First-principles data

crystal & symmetry & functional & result \\
\hline
SrNiPdGe & P$\bar{6}$m2 & PBEsol & volume 20.1 Å³/atom \\
La$_{3}$Si$_{4}$Sn$_{2}$ & C2/m & r2SCAN & density 5.667 g/cm³; mean distance to the nearest neighbour 2.698 Å; lattice constant a 12.16 Å; lattice constant b 4.188 Å; lattice constant c 9.091 Å; β of the conventional cell 104.0 ° \\